DFT results

ZnF2(110) surface, reaction Zn* + 2 F* + Zn(C2H5)2(g) → Zn vacancy + 2 ZnF(C2H5)(g) at a top Zn atom (originally bonded to 5 F), surface area of 1.65 nm² per cell / RPBE//r2SCAN+rVV10 (remark: r2SCAN+rVV10 missed its lab check on which materials etch) / energy of the overall reaction per atom removed 1.22 eV
fluorinated α-Al2O3 (0001) surface with an F coverage of 10.2 nm⁻², reaction Al* + 3 F* + 2 C2H6(g) → Al vacancy + AlF(C2H5)2(g) + 2 HF(g) at a top Al atom (originally bonded to 3 F and 3 O), 1.37 nm² supercell with the surface rebuilt / rev-vdW-DF2//r2SCAN+rVV10 (remark: r2SCAN+rVV10 missed its lab check on which materials etch; the starting site has a lower form; the surface has many rebuilt forms, and lower ones may exist) / energy of the overall reaction per atom removed 7.84 eV
crystalline CoCl2 [R-3m], etch reaction CoCl2(s) + HCOOH(g) → CoCl(HCOO)(g) + HCl(g) / rev-vdW-DF2//r2SCAN+rVV10 (remark: only r2SCAN+rVV10 has a lab check's verdict) / energy of the overall reaction per atom removed 2.22 eV
amorphous-phase HfO2, θ(F) = 6.7 nm⁻², reaction Hf* + 4 F* + 3 SiI4(g) → Hf vacancy + HfFI3(g) + 3 SiFI3(g) at a top Hf atom (originally bonded to 5 F and 1 O), surface area of 1.19 nm² per cell / rev-vdW-DF2//r2SCAN+rVV10 (remark: r2SCAN+rVV10 missed its lab check on which materials etch; one patch of a glass that a learned potential made; the surface is metastable, as it has a lower form) / energy of the overall reaction per atom removed 2.99 eV
bulk InF3 [R-3c], etch reaction InF3(s) + HCl(g) → InF2Cl(g) + HF(g) / ωB97M-V//r2SCAN+rVV10 (remark: only r2SCAN+rVV10 has a lab check's verdict) / energy of the overall reaction per atom removed 2.84 eV
surface-fluorinated monoclinic HfO2(-111) (F coverage: 18.3 atoms/nm²), reaction Hf* + 4 F* + 2 H(Me2amd)(g) → Hf vacancy + HfF2(Me2amd)2(g) + 2 HF(g) (Me2amd = N,N'-dimethylacetamidinate) at a top Hf atom (originally bonded to already come out onto the surface, 6.3 Å from its site, and has 6 F), 1.31 nm² supercell with the surface rebuilt / ωB97M-V//r2SCAN+rVV10 (remark: r2SCAN+rVV10 missed its lab check on which materials etch; the surface has many rebuilt forms, and lower ones may exist; the surface is metastable, as it has a lower form) / energy of the overall reaction per atom removed 3.47 eV
bulk ZrF4 [C2/c], etch reaction ZrF4(s) + 2 HCl(g) → ZrF2Cl2(g) + 2 HF(g) / r2SCAN+rVV10 / energy of the overall reaction per atom removed 2.98 eV
HfF4(100), reaction Hf* + 4 F* + Zn(C2H5)2(g) → Hf vacancy + HfF3(C2H5)(g) + ZnF(C2H5)(g) at a top Hf atom (originally bonded to 6 F), 1.52 nm² cell / RPBE//r2SCAN+rVV10 (remark: r2SCAN+rVV10 missed its lab check on which materials etch) / energy of the overall reaction per atom removed 1.84 eV
glassy AlF3, reaction Al* + 3 F* + 2 Zn(C2H5)2(g) → Al vacancy + AlF(C2H5)2(g) + 2 ZnF(C2H5)(g) at a top Al atom (originally bonded to 5 F), surface area of 1.39 nm² per cell / ωB97M-V//r2SCAN+rVV10 (remark: r2SCAN+rVV10 missed its lab check on which materials etch; one site of one small amorphous model) / energy of the overall reaction per atom removed 5.55 eV
δ-ZnCl2(100), reaction Zn* + 2 Cl* + 2 N2H4(g) → Zn vacancy + ZnCl2(N2H4)2(g) at a top Zn atom (originally bonded to 4 Cl), 1.82 nm² cell / rev-vdW-DF2//r2SCAN+rVV10 (remark: not checked against measurements) / energy of the overall reaction per atom removed 0.38 eV
GaF3(01-12) at its fivefold site, reaction Ga* + 3 F* + 2 HI(g) → Ga vacancy + GaFI2(g) + 2 HF(g) at a top Ga atom (originally bonded to 5 F), 2.01 nm² cell / rev-vdW-DF2//r2SCAN+rVV10 (remark: r2SCAN+rVV10 missed its lab check on which materials etch) / energy of the overall reaction per atom removed 2.54 eV
fluorinated (10-10)-oriented wurtzite ZnO, fluorine areal density 11.9×10¹⁴ cm⁻², reaction Zn* + 2 F* + HNMe2(g) → Zn vacancy + ZnF(NMe2)(g) + HF(g) at a top Zn atom (originally bonded to 4 F and 1 O), surface area of 1.34 nm² per cell / ωB97M-V//r2SCAN+rVV10 (remark: r2SCAN+rVV10 missed its lab check on which materials etch; the surface is metastable, as it has a lower form) / energy of the overall reaction per atom removed 3.26 eV